Calculated properties

intermetallic YCuIn2 (I4/mmm, no. 139) by r2SCAN → mean Bader charge (Y) 1.53 e, mean Bader charge (Cu) -0.67 e, mean Bader charge (In) -0.43 e